Calculated properties

Q: What does r2SCAN-D4//ωB97X-D3(BJ) give for the gas-phase ligand exchange PtH2(MeCp)(CH3) + BH3 → PtH3(MeCp) + BH2CH3 (remark: not checked against measurements)?
A: The 298 K reaction enthalpy is -81.8 kJ mol⁻¹.

Q: What does ωB97M-V//ωB97X-D3(BJ) give for the reaction of RuO(OH)F₃ with H₂O to form RuO(OH)₂F₂ and HF in the gas phase (remark: this method missed its lab check on transition metals' reaction enthalpies)?
A: The 298 K reaction enthalpy is -28.6 kJ mol⁻¹, the reaction free energy ΔG at 100 °C and 1 bar is -21.2 kJ mol⁻¹, the reaction free energy ΔG at 200 °C and 1 bar is -19.3 kJ mol⁻¹, the reaction free energy ΔG at 300 °C and 1 bar is -17.6 kJ mol⁻¹ and the reaction free energy ΔG at 400 °C and 1 bar is -15.9 kJ mol⁻¹.

Task: estimate the r2SCAN-D4//ωB97X-D3(BJ) result for the gas-phase protolysis Ti(CH3)2Cp2 + N2H4 → Ti(NH2NH)(CH3)Cp2 + CH4 (remark: the same calculation in ωB97M-V missed its lab check on transition metals' reaction enthalpies).
Answer: 298 K reaction enthalpy -118.2 kJ mol⁻¹

Q: What does r2SCAN-D4//ωB97X-D3(BJ) give for the gas-phase abstraction pathway from RuCl₂(CO)₃ + CH₃ to RuCl(CO)₃ + CH₃Cl (remark: the same calculation in ωB97M-V missed its lab check on transition metals' reaction enthalpies)?
A: The 298 K reaction enthalpy is -21.6 kJ mol⁻¹.

Q: What does PW6B95-D3(BJ)//ωB97X-D3(BJ) give for the gas-phase ligand exchange Ta(N(CH₃)₂)5 + SiH₂Cl₂ → TaH(N(CH₃)₂)4 + SiHCl₂N(CH₃)₂ (remark: not checked against measurements)?
A: The 298 K reaction enthalpy is -5.5 kJ mol⁻¹.

Q: What does ωB97M-V//ωB97X-D3(BJ) give for the gas-phase ligand exchange TiCpCl3 + Al(CH3)3 → Ti(CH3)Cl3 + Al(CH3)2Cp (remark: not checked against measurements)?
A: The 298 K reaction enthalpy is 94.3 kJ mol⁻¹, the reaction free energy ΔG at 100 °C and 1 bar is 93.9 kJ mol⁻¹, the reaction free energy ΔG at 200 °C and 1 bar is 93.6 kJ mol⁻¹, the reaction free energy ΔG at 300 °C and 1 bar is 93.1 kJ mol⁻¹ and the reaction free energy ΔG at 400 °C and 1 bar is 92.6 kJ mol⁻¹.

Task: estimate the CCSD(T)//ωB97X-D3(BJ) result for the gas-phase ligand-exchange reaction WH₂(O)F₂ + AlH₃ → WH₃(O)F + AlH₂F (remark: not checked against measurements).
Answer: 298 K reaction enthalpy -105.8 kJ mol⁻¹